Computed values

1. O at the Σ = 9 (221)[1-10] symmetric tilt grain boundary in fcc Ir, number of solute atoms per unit GB area = 1.13 nm⁻²: DFT (r2SCAN) (remark: this method missed its lab check) segregation energy from its most stable site in bulk Ir (negative if bound) (most stable site) -0.85 eV